Calculated properties

- La2FeZnO6 (R-3, no. 148), pressure: 5 GPa: r2SCAN meta-GGA density of states within about 0.2 eV of the Fermi energy 0.138 states/eV per atom, spin polarisation near the Fermi level 100 %, max. atomic spin moment ms 3.418 μ_B
- VWCuPt (Pmmm, no. 47): r2SCAN meta-GGA density of states within about 0.2 eV of the Fermi energy 0.943 states/eV per atom, ⟨vF⟩ 3.602 10⁵ m/s, free-carrier plasma energy averaged over all directions 5.563 eV, direction-averaged ρλ 6.908 10⁻¹⁶ Ω m²
- Ti2FeIr2PdAl2 (P-4m2): WC density of states within about 0.2 eV of the Fermi energy 0.502 states/eV per atom, spin polarisation near the Fermi level 37.66 %, max. atomic spin moment ms 0.796 μ_B
- Sc4InAl (P-6m2, no. 187): HSE06 hybrid DFT density of states within about 0.2 eV of the Fermi energy 0.968 states/eV per atom